gallium zinc oxide (amorphous, 2 Ga per 1 Zn), O atom (bonded to 2 Ga and 1 Zn at 1.81 to 1.93 Å), melt-quench model no. 2, without defects
functional: r²SCAN with semicore states
remark: such values missed their lab check; a learned potential made the glass
oxygen-17 quadrupolar coupling C_Q: 5.88 MHz

InGaZnO4 quenched into the amorphous state at 3 K ps⁻¹, O atom (bonded to 1 In, 1 Ga and 2 Zn; 2.90 Å from the defect) at an O vacancy holding two H (charge 0; as two H on metals; the missing O was bonded to 2 In, 1 Ga and 1 Zn; nearest metals Ga at 1.7 Å, Zn at 2.0 Å, In at 2.2 Å, In at 2.6 Å and Zn at 3.3 Å)
functional: DFT (r2SCAN)
remark: such values missed their lab check; a learned potential made the glass
oxygen-17 quadrupolar coupling C_Q: 2.20 MHz
EFG asymmetry parameter η: 0.29

non-crystalline In2O3, O atom (bonded to 4 In; 2.59 Å from the defect) at interstitial H (charge -1; as H on metal; nearest metals In at 1.8 Å, In at 2.0 Å, In at 2.5 Å, In at 3.3 Å and In at 3.7 Å)
functional: DFT (r2SCAN)
remark: such values missed their lab check; a learned potential made the glass; usually not the lowest form at this charge
oxygen-17 quadrupolar coupling C_Q: -2.13 MHz
EFG asymmetry parameter η: 0.27

In-Ga-Zn oxide (amorphous, 3:2:1 metal atomic ratio), O atom (of a hydroxyl; neighbours Ga at 1.90 Å (which has 4 O), In at 2.21 Å (6 O); H at 0.976 Å; 0.98 Å from the defect) at interstitial H (charge +1; as a hydroxyl; nearest metals Ga at 2.4 Å, Ga at 2.7 Å, In at 2.8 Å, Ga at 3.1 Å and Ga at 3.4 Å)
functional: DFT (r2SCAN)
remark: such values missed their lab check; a learned potential made the glass
oxygen-17 quadrupolar coupling C_Q: 7.07 MHz
EFG asymmetry parameter η: 0.72

In-Ga-Zn oxide (amorphous, 4:1:1 metal atomic ratio), O atom (bonded to 2 In and 1 Ga; 3.83 Å from the defect) at an O vacancy (charge +2; the missing O was bonded to 4 In; nearest metals In at 2.2 Å, In at 2.2 Å, In at 2.7 Å, In at 3.4 Å and In at 3.7 Å)
functional: LAK on r²SCAN geometries
remark: such values missed their lab check; a learned potential made the glass; includes a lasting rearrangement of the glass
oxygen-17 quadrupolar coupling C_Q: 6.03 MHz

In-Ga-Zn oxide (amorphous, 3:1:2 metal atomic ratio), O atom (bonded to 1 In, 1 Ga and 1 Zn; 3.88 Å from the defect) at interstitial H (charge -1; as a hydroxyl; nearest metals In at 2.4 Å, In at 2.5 Å, Ga at 2.6 Å, Zn at 2.7 Å and Zn at 2.8 Å)
functional: LAK on r²SCAN geometries
remark: such values missed their lab check; a learned potential made the glass; metals trap two of the electrons, and in HSE06 such forms are almost never as stable as charge +1
oxygen-17 quadrupolar coupling C_Q: 4.28 MHz

In-Ga-Zn oxide (amorphous, 1:2:1 metal atomic ratio), O atom (bonded to 1 In, 1 Ga and 1 Zn; 2.89 Å from the defect) at an O vacancy holding one H (charge -1; as H on metal; the missing O was bonded to 1 In, 2 Ga and 1 Zn; nearest metals Ga at 1.6 Å, In at 1.8 Å, Ga at 2.1 Å, Zn at 2.6 Å and Zn at 3.6 Å)
functional: DFT (r2SCAN)
remark: such values missed their lab check; a learned potential made the glass; metals trap two of the electrons, and in HSE06 such forms are almost never as stable as charge +1
oxygen-17 quadrupolar coupling C_Q: 4.82 MHz
EFG asymmetry parameter η: 0.25

amorphous In-Zn oxide (In:Zn = 1:3), O atom (bonded to 2 In and 2 Zn; 3.10 Å from the defect) at an O vacancy (charge +2; the missing O was bonded to 1 In and 3 Zn; nearest metals Zn at 2.0 Å, Zn at 2.3 Å, In at 2.6 Å, Zn at 2.7 Å and Zn at 3.3 Å)
functional: DFT (r2SCAN)
remark: such values missed their lab check; a learned potential made the glass
oxygen-17 quadrupolar coupling C_Q: 1.29 MHz
EFG asymmetry parameter η: 0.58

amorphous In-Ga-Zn oxide (In:Ga:Zn = 5:1:6), O atom (bonded to 1 In and 3 Zn at 1.90 to 2.25 Å), defect-free, quenched sample 2
functional: HSE06 on r²SCAN geometries
remark: such values missed their lab check; a learned potential made the glass
oxygen-17 quadrupolar coupling C_Q: -1.45 MHz

In-Ga-Zn oxide (amorphous, 3:1:1 metal atomic ratio), O atom (bonded to 2 In and 1 Ga; 3.03 Å from the defect) at an O vacancy (charge 0; the missing O was bonded to 2 In and 2 Zn; nearest metals In at 1.8 Å, Zn at 2.0 Å, Zn at 2.1 Å, In at 2.4 Å and Zn at 3.2 Å)
functional: DFT (r2SCAN)
remark: such values missed their lab check; a learned potential made the glass; the sign means little, as η is near 1
oxygen-17 quadrupolar coupling C_Q: 1.90 MHz
EFG asymmetry parameter η: 0.95

In-Ga-Zn oxide (amorphous, 2:1:3 metal atomic ratio), O atom (bonded to 2 In and 1 Zn; to 3 In and 1 Zn without the defect; 2.85 Å from the defect) at an O vacancy holding one H (charge +1; as H on metal; the missing O was bonded to 2 In and 2 Zn; nearest metals In at 1.9 Å, Zn at 1.9 Å, In at 2.4 Å, Zn at 2.4 Å and Zn at 3.7 Å)
functional: HSE06 on r²SCAN geometries
remark: such values missed their lab check; a learned potential made the glass
oxygen-17 quadrupolar coupling C_Q: -4.84 MHz

indium zinc oxide (amorphous, 5 In per 1 Zn), O atom (bonded to 3 In and 1 Zn; 2.52 Å from the defect) at an O vacancy (charge 0; the missing O was bonded to 4 In; nearest metals In at 2.0 Å, In at 2.1 Å, In at 2.3 Å, In at 2.4 Å and In at 3.5 Å)
functional: DFT (r2SCAN)
remark: such values missed their lab check; a learned potential made the glass; it may ionize in a larger cell
oxygen-17 quadrupolar coupling C_Q: 2.13 MHz
EFG asymmetry parameter η: 0.40

In-Ga-Zn oxide (amorphous, 2:1:2 metal atomic ratio), O atom (bonded to 2 In and 2 Zn at 1.93 to 2.22 Å), melt-quench model no. 3, without defects
functional: LAK on r²SCAN geometries
remark: such values missed their lab check; a learned potential made the glass
oxygen-17 quadrupolar coupling C_Q: -1.32 MHz

amorphous In-Zn oxide (In:Zn = 1:2), O atom (bonded to 5 Zn at 2.02 to 2.26 Å), defect-free, quenched sample 2
functional: r²SCAN with semicore states
remark: such values missed their lab check; a learned potential made the glass
oxygen-17 quadrupolar coupling C_Q: 1.97 MHz

indium gallium oxide (amorphous, 1 In per 2 Ga), O atom (bonded to 2 In and 1 Ga; 3.58 Å from the defect) at interstitial H (charge -1; as a hydroxyl; nearest metals In at 2.4 Å, In at 2.7 Å, In at 2.7 Å, In at 2.8 Å and In at 3.0 Å)
functional: DFT (r2SCAN)
remark: such values missed their lab check; a learned potential made the glass; it may ionize in a larger cell; metals trap two of the electrons, and in HSE06 such forms are almost never as stable as charge +1; includes a lasting rearrangement of the glass
oxygen-17 quadrupolar coupling C_Q: 3.93 MHz
EFG asymmetry parameter η: 0.36

amorphous In-Zn oxide (In:Zn = 1:1), O atom (bonded to 2 In and 2 Zn; 3.02 Å from the defect) at an O vacancy holding one H (charge -1; as H on metal; the missing O was bonded to 3 In and 1 Zn; nearest metals In at 1.7 Å, In at 2.3 Å, In at 2.5 Å, In at 2.5 Å and Zn at 3.5 Å)
functional: HSE06 on r²SCAN geometries
remark: such values missed their lab check; a learned potential made the glass; it may ionize in a larger cell; metals trap two of the electrons, and in HSE06 such forms are almost never as stable as charge +1
oxygen-17 quadrupolar coupling C_Q: 6.77 MHz